Within r2SCAN+rVV10, Ba8SbP3Br4 (space group R-3m) is found to have a P 3p orbital occupancy per atom of 5.0, a DOS-weighted average of E − E_VBM over occupied P 3p states of -0.49 eV, a Br 4p orbital occupancy per atom of 5.8 and a DOS-weighted average of E − E_VBM over occupied Br 4p states of -4.25 eV.